Computed values

formula & space group & case & functional & remark & ΔE_sub [eV] \\
\hline
SrAg3Ga2 & P6/mmm & point defect Sn_Ga, 1/12 substitution & DFT-PBEsol & - & 0.15 \\
Hf3Zr3Co4Si6 & Amm2 & point defect Ru_Co (site 2 of 2), 1/12 substitution & r²SCAN+rVV10 & doubtful: it includes the strain energy of another functional's geometry & -0.24 \\
Sc4SiTe3 & P2/c & Se substituting for Te (site 1 of 3), 1 in 12 & DFT-HSE06 & doubtful: it includes the strain energy of another functional's geometry & -0.89 \\
rhombohedral BaBiO3 & - & point defect Y_Bi (site 1 of 2), 1/6 substitution & r²SCAN+SOC & - & -7.35 \\
stannite Cu2HgSnSe4 & I-42m & Mn substituting for Cu, 1 in 8 & PET-OMat-S (machine-learned potential) & - & -0.10 \\
Ca2Mg5As3N2 & I4/mmm & Sn substituting for As (12-fold site), 1 in 12 & DFT-PBEsol & - & 1.26 \\
NaInSeTe & Cc & point defect Bi_Te, 1/8 substitution & DFT-r2SCAN & doubtful: it includes the strain energy of another functional's geometry & 1.78 \\
NbIr3 & Pm-3m & point defect Sn_Ir, 1/24 substitution & r²SCAN+SOC & doubtful: it includes the strain energy of another functional's geometry & 1.63 \\
Zr2N2Te & P63/mmc & Bi substituting for Te, 1 in 6 & OFR2 & doubtful: it includes the strain energy of another functional's geometry & 1.59 \\
TlPbBr3 & Cmcm & point defect Cl_Br (2-fold site), 1/18 substitution & DFT-HSE06 & - & -0.21 \\
Ti8C4O3 & C2/m & Si substituting for C (site 3 of 3), 1 in 8 & PET-MAD-S 1.6 (machine-learned potential) & - & 3.66 \\
SnSb3 & Pmm2 & As substituting for Sb (next to 2 Sb and 4 Sn), 1 in 24 & DFT-HSE06 & doubtful: it includes the strain energy of another functional's geometry & -0.10 \\
WMoSSe3 & - & point defect In_W in a sheet, 1/6 substitution & DFT-r2SCAN & - & 3.87 \\
MoCuAl4 & P4/mmm & point defect Fe_Cu, 1/4 substitution & r²SCAN+rVV10 & - & 0.99 \\
Zr2CoZn & P4/mmm & point defect Nb_Zr, 1/16 substitution & DFT-r2SCAN & - & 0.58 \\
GeSe2 & I-42d & point defect Sn_Ge, 1/10 substitution & DFT-HSE06 & doubtful: it includes the strain energy of another functional's geometry & -0.15 \\
SrCaSi4 & P-3m1 & point defect Cd_Ca, 1/4 substitution & PET-OMAD-S (machine-learned potential) & - & 2.26 \\
W3MoS7Se & Pm & Br substituting for S (site 6 of 7), 1 in 28 & r²SCAN+rVV10 & - & 2.07 \\
perovskite ZnGeO3 & Pnma & point defect Cd_Zn, 1/8 substitution & DFT-HSE06 & doubtful: it includes the strain energy of another functional's geometry & 1.11 \\
Ba2CuO3 & Immm & Al substituting for Cu, 1 in 5 & r²SCAN+D4 & - & -3.90 \\
Al2AsSb & C2/m & point defect Se_Sb, 1/18 substitution & DFT-HSE06 & doubtful & -1.54 \\
GaAl3Sb4 & Pmm2 & point defect Te_Sb (next to 3 Al and 1 Ga), 1/16 substitution & rev-vdW-DF2 & doubtful: it includes the strain energy of another functional's geometry & 0.43 \\
Cd2GeAs4 & Pnma & point defect Ta_Cd, 1/8 substitution & DFT-HSE06 & doubtful: it includes the strain energy of another functional's geometry & 1.90 \\
LiIrPb2O6 & R3 & point defect Bi_Pb (site 2 of 2), 1/8 substitution & DFT-HSE06 & - & -0.53 \\
Ta3AlC2 MAX phase & - & point defect Mo_Ta (3-fold site), 1/24 substitution & DFT-r2SCAN & - & 0.91 \\
SrMg2Au & Cmcm & K substituting for Sr, 1 in 8 & DFT-HSE06 & - & 1.18 \\
Ag2Zn5Al & I4/mmm & point defect In_Zn (next to 4 Ag, 2 Al and 6 Zn), 1/20 substitution & DFT-r2SCAN & - & 0.51 \\
thortveitite-type In2Ge2O7 & C2/m & point defect Si_Ge, 1/6 substitution & DFT-HSE06 & - & -3.55 \\
W2Rh9Zn & P4/mmm & point defect Ga_Zn, 1/4 substitution & r²SCAN+D3(BJ)-ATM & - & -0.73 \\
GeS2 & P42/nmc & point defect Re_Ge, 1/8 substitution & rVV10 & doubtful & 0.94 \\
Ag3PSe4 & P-43n & point defect Mo_P, 1/4 substitution & MACE-MPA-0 (machine-learned potential) & - & -0.33 \\
UOS & P4/nmm & point defect Cl_S, 1/8 substitution & DFT-PBEsol & - & 0.02 \\